Formula	Space group	System	Theory	Remark	Result	experiment
GeBi$_{2}$Te$_{4}$	R$\bar{3}$m, No. 166	neutral Bi-site vacancy (V$_{Bi}$), 28-atom supercell	DFT-PBEsol	-	calculated width of the largest electronic gap close to E$_{F}$ 0.652 eV; calculated electronic gap between occupied and empty levels 0.000 eV	undoped GeBi2Te4 (R-3m): band gap = 0.18 eV
ordered Sn$_{0.125}$Si$_{0.875}$C	Cm, No. 8	neutral C-site vacancy (V$_{C}$) (site 5 of 8), 32-atom supercell	GFN1-xTB (tight binding)	doubtful	calculated width of the largest electronic gap close to E$_{F}$ 0.316 eV	-
Pb$_{2}$F$_{2}$ClBr	P4mm, No. 99	S at the Cl position (S$_{Cl}$), 1-in-4 replacement	RPBE	-	calculated width of the largest electronic gap close to E$_{F}$ 2.218 eV; calculated electronic gap between occupied and empty levels 0.659 eV	-
corundum-type indium(III) oxide	R$\bar{3}$c, No. 167	Ge at the In position (Ge$_{In}$), 1-in-16 replacement	revPBE+D3	-	calculated width of the largest electronic gap close to E$_{F}$ 1.257 eV; calculated electronic gap between occupied and empty levels 0.000 eV	undoped In2O3 (corundum (α), R-3c): optical gap = 3.7 eV